compound  symmetry  case  method  remark  electron affinity [eV]
TlGdTe2  R-3m  (10-14) surface, ending in Te over TlGd, from the bulk band edges  hybrid DFT (HSE06)  -  3.03
cubic SrGeO₃  -  (110) surface, terminated by a half layer of O over SrGeO, from the bulk band edges  DFT (r2SCAN)  -  6.35
orthorhombic Sr₆Co(CN₂)₂N₃  P2₁2₁2, orthorhombic  (010) surface, terminated by a half layer of N over C, from the bulk band edges  hybrid DFT (HSE06)  -  1.48
rocksaline MgMoN₂  -  (101̄1) surface, terminated by Mo over N, from the bulk band edges  hybrid DFT (HSE06)  -  2.59
cubic Y₄C₃  I4̄3d, cubic  (110) surface, terminated by a half layer of Y over Y, from the bulk band edges  hybrid DFT (HSE06)  -  2.18
rhombohedral Sr₃IrO₆  R3̄, rhombohedral  (112̄0) surface, terminated by O (out of SrO₂) over 2 Sr, from the bulk band edges  hybrid DFT (HSE06)  -  2.50
NaFeZr2F11  C2/m  (11-1) surface, ending in F over F and Zr, from the bulk band edges  r2SCAN+U  -  3.02
orthorhombic SrCa₃Sn₂  Pmc2₁, orthorhombic  (011) surface, terminated by CaSn over Sr, from the bulk band edges  hybrid DFT (HSE06)  -  2.66
orthorhombic SrFe₃(PO₄)₃  Imma, orthorhombic  (011) surface, terminated by Sr over 2 O, a half layer of Fe, O and 2 P, from the bulk band edges  r2SCAN+U  -  3.28
monoclinic Ba₂SnTe₂S₂  P2₁/m, monoclinic  (001) surface, terminated by Ba over Te, from the bulk band edges  hybrid DFT (HSE06)  -  2.44
RuIn3  P42/mnm  (111) surface, ending in In over 2 In, from the bulk band edges  hybrid DFT (HSE06)  -  3.83
Sr3BiN  Pm-3m  (110) surface, ending in half a plane of Sr over SrBiN, from the bulk band edges  r2SCAN+rVV10  The ionisation energy lies outside the usual range, so it may be wrong  1.15
orthorhombic Hg(OH)F  P2₁2₁2₁, orthorhombic  (001) surface, terminated by Hg over OHF, from the bulk band edges  hybrid DFT (HSE06)  -  4.51
Ca6As3P  P21/c  (10-1) surface, ending in 2 Ca over Ca, from the bulk band edges  hybrid DFT (HSE06)  -  1.94
orthorhombic TlCuHfSe₃  Cmcm, orthorhombic  (010) surface, terminated by a half layer of Tl over 2 Se, from the bulk band edges  DFT (r2SCAN)  -  3.20
triclinic Te₃SeO₈  P1̄, triclinic  (001) surface, terminated by O over Se, from the bulk band edges  hybrid DFT (HSE06)  -  2.79
tetragonal SnGe₂Si  I4̄2d, tetragonal  (001) surface, terminated by SnSi over 2 Ge, from the bulk band edges  DFT (r2SCAN)  -  3.82
monoclinic ScOF  -  (001) surface, terminated by O over F, from the bulk band edges  hybrid DFT (HSE06)  -  2.42
monoclinic LaY₃O₆  C2, monoclinic  (001) surface, terminated by LaO₂ over YO, from the bulk band edges  hybrid DFT (HSE06)  -  0.38
orthorhombic ScAsO₄  Cmcm, orthorhombic  (001) surface, terminated by a half layer of Sc over O, from the bulk band edges  DFT (r2SCAN)  -  2.46
Ba2ZnGe2O7  P-421m  (110) surface, ending in GeO over 2 O, from the bulk band edges  hybrid DFT (HSE06)  -  2.64
monoclinic ZnAu₂F₈  P2₁/c, monoclinic  (010) surface, terminated by F over AuF₂ (out of AuF₃), F (out of AuF₃) and Zn, from the bulk band edges  DFT (r2SCAN)  -  6.49
monoclinic Sb₂AsS₂  C2/m, monoclinic  (100) surface, terminated by Sb over S and AsS, from the bulk band edges  r2SCAN+rVV10  -  3.78
Sr2FeTaO6  P21/c  (010) surface, ending in half a plane of O over half a plane of O and Sr2FeTaO2, from the bulk band edges  hybrid DFT (HSE06)  -  3.82